Simulation summary

initially bare Si0.5Ge0.5(100), with buckled dimers (p(2×2)), after adsorbing 6.5 HCl per nm², removal of one surface atom as SiCl3(g), 1.23 nm² supercell by rev-vdW-DF2//r2SCAN+rVV10 (remark: not checked against measurements; a rebuilt layer, which a real surface needn't reach; an upper bound; one random arrangement of the alloy) => removal energy (at the easiest site found, with any ligands taken from the surface) 2.82 eV
gas-phase reaction Ru(C6H6) + Si(OH)(NH2)3 → RuH(OSi(NH2)3)(C6H6), second reactant: a molecular model of a silanol on nitride; surface modeled: silicon nitride by ωB97X-D3(BJ) => Hirshfeld charge on the Ru in the product 0.40 e